With DFT-PBEsol, we obtain for hafnium germanate(010) surface (#65) (9.9 Å thin film) an E_surf of 1.4 J/m². Calculations on BiInS2(100) surface (#11) (12.5 Å thin film) with PET-OMAD-S (machine-learned potential) yield an E_surf of 0.2 J/m².